First-principles data

At the r2SCAN+U level, monoclinic Ca5Fe4NaO10 [C2, monoclinic] shows a magnetic moment per atom of 0.0 μB/atom.

According to r2SCAN+U, hexagonal F3FrMn [P63/mmc, hexagonal] has an enthalpy of formation of -2.9 eV per atom.

According to r2SCAN+rVV10, Tl6PbI10 [P-31c] has a volume per atom of 38 Å³/atom.

According to r2SCAN+rVV10, triclinic Ag3LiTe2 [P-1, triclinic] has a volume per atom of 22 Å³/atom.